β-MoO3 | r2SCAN+U | mass per unit volume 4.54 g cm⁻³ | formation energy ΔEcp relative to the most competing phases -37 meV atom⁻¹; vs measured: MoO3 (Pnma): density 4.7 g/cm³ (298 K)
ZrAl4O8 (001) surface (C2/m, No. 12) | DFT (r2SCAN) | surface energy γ 1.24 J/m^2
ZnGeTeO6 (P42nm) | r2SCAN+rVV10 | net magnetization 0.00 μB per atom
Zn4Cr3SbP8O28 (P1, No. 1) | Slack's formula on r2SCAN+U's elastic constants | κL (Slack, 300 K) 1.4 W/m-K
GdNiGa3Ge (I4mm) | DFT (r2SCAN) | incompressibility 91 GPa
Hf4GaN2 (Cmcm), (001) surface | DFT (r2SCAN) | surface energy γ 2.13 J/m^2
Na8Tl7Ni8BF48 (P1, No. 1) | hybrid DFT (HSE06) (remark: the magnetic order is undecided) | net magnetization 0.00 μB per atom
Ga2MgGeN4 (I-42m, No. 121) | hybrid DFT (HSE06) | theoretical minimum direct band gap 3.47 eV
MgSnN2 (Pna21) | r2SCAN+rVV10 | shear modulus G 66 GPa | modulus of elasticity in tension 170 GPa
Sc5BSe4 (I4/m) | DFT (r2SCAN) | incompressibility 84 GPa
Hf3O (10-10) surface (R-3c, No. 167) | DFT (r2SCAN) | surface energy γ 2.13 J/m^2
luzonite AlGa3As4 | DFT (r2SCAN) | net magnetization 0.00 μB per atom
PdCaF4 (I4/mcm, No. 140) | DFT (r2SCAN) | maximum atomic magnetic moment μ_max 1.41 Bohr magnetons | saturation magnetic polarisation Js 0.29 T
Mg2SrP2 (P-3m1, No. 164) | DFT (r2SCAN) | V/N 23.2 Å³ per atom
AuZr2Sb3 (P-4m2, No. 115) | r2SCAN+rVV10 | shear modulus G 45 GPa | modulus of elasticity in tension 119 GPa
Sn2Sr4Se9 (021) surface (Pbam, No. 55) | r2SCAN+rVV10 | ionization energy 4.02 eV